| crystal | space group | functional | highest zone-centre vibration of the computed cell [cm⁻¹] | energy of mixing from GaAl3N3As and GaAl3P3As in the Pm structure [meV/atom] |
|---|---|---|---|---|
| GaAl3PN2As | Pm | PET-OMAD-S (machine-learned potential) | 676.3 | 11.32 |